Computed values

Sn2 Ta1 Ti3(10-10) [P-3m1], slab thickness = 4.0 Å by SevenNet-l3i5 (machine-learned potential) => E_surf 1.30 J m⁻²
Al1 In2 P1 Sb2 [I-4m2] by HISS+SOC => theoretical minimum vertical band gap 1.012 eV